First-principles data

## Li2ScO2F (Pmmn), O vacancy
the study of a defect (r2SCAN, against HSE06's band edges) results
energy to form one oxygen vacancy in the most reducing (O-poor) limit, with the Fermi level at the centre of the band gap: -0.60 eV